Simulation summary

Task: estimate the rev-vdW-DF2//r²SCAN+rVV10 result for a full inhibitor layer of phenylphosphonic acid (bound by PhPO3H2 + OH* → PC6H6O3* + H2O) on amorphous SiO2 with 4.1 OH per nm² (1.45 nm² cell, 3.4 molecules per nm²) (remark: r2SCAN+rVV10 missed its lab check on layers' densities and losses; one patch of a glass that a learned potential made; the slab has a lower form).
Answer: layer-averaged reaction energy per molecule -0.65 eV and reaction energy for returning the most weakly bound molecule to the layer -0.23 eV

Q: What does r²SCAN give for In dopant on the Si sublattice at the C core of the 30° Shockley partial on the basal plane in SiC (space group P6_3mc) (4H polytype, Burgers vector 1/3⟨1-100⟩, line along ⟨11-20⟩, glide plane (0001), core structure: glide set, with its core atoms paired along the line, one defect per 12.3 Å of line)?
A: The shortest bond length of In at the dislocation core in the -1 charge state is 2.15 Å, the net atomic charge of In at the dislocation core from Löwdin population analysis, charge state -1 is 0.64 e, the distance of the lowest-energy site from the dislocation core centre, charge state -1 is 1.5 Å and the percentage excess in Voronoi volume, in the pristine core, at its preferred site in charge state -1 is 11.6 %.